Simulation summary

According to HSE06 on r2SCAN geometries, an O atom (bonded to 2 In and 1 Ga; 2.85 Å from the defect) at an O vacancy holding two H (charge +2; as one H on metal and a hydroxyl; the missing O was bonded to 2 Ga and 1 Zn; nearest metals Ga at 1.8 Å, Ga at 1.9 Å, Zn at 2.5 Å, Zn at 3.9 Å and Ga at 3.9 Å) in amorphous form of InGaZnO4 (remark: such values missed their lab check; a learned potential made the glass) has an oxygen-17 quadrupolar coupling C_Q of 4.99 MHz.